Calculated properties

## LaYbAl2O6 (space group P-3m1, No. 164)
MACE-MPA-0 (machine-learned potential) results
remark: without LO-TO splitting
highest-frequency Γ mode without LO–TO splitting: 716 cm-1

## Ni3N (nickel nitride) (space group P6_322, No. 182)
SevenNet-l3i5 (machine-learned potential) results
atomic volume: 9.8 Å³/atom

## B4SbAs3 (space group P-43m, No. 215)
PBE+D3 results
isotropic shear modulus μ (Hill approximation): 112.4 GPa
Young's modulus (Voigt–Reuss–Hill average): 256.5 GPa
elastic stiffness c11: 238.7 GPa
elastic stiffness c12: 59.19 GPa
elastic stiffness c44: 130.7 GPa

## GePbCSn (space group Pmm2, No. 25)
GGA-PBE results
K0: 52 GPa

## ordered Ta0.5Nb0.5C (space group P4/mmm, No. 123)
r²SCAN results
lowest zone-center optical phonon frequency (negative if imaginary): 180.1 cm-1

## SiSn (space group Pmma), -1.5% biaxial strain in the (001) plane
r²SCAN results
remark: doubtful
D(E) averaged from about 0.2 eV below to about 0.2 eV above EF: 0.050 states/eV per atom

## HfZrWNb2N5 (space group Imm2, No. 44)
GGA-PBE results
density ρ: 10.56 g cm⁻³
mean distance to the closest neighbouring atom: 2.193 angstrom
lattice constant a: 3.128 angstrom
b lattice parameter: 4.414 angstrom
lattice constant c: 16.16 angstrom
average distance from the W site to its 6 nearest neighbors: 2.226 angstrom

## ordered Cd0.2Zn0.8S0.8Se0.2 (space group R3m, No. 160), -1.2% uniaxial strain along [11-20]
GGA-PBEsol results
calculated band gap: 1.34 eV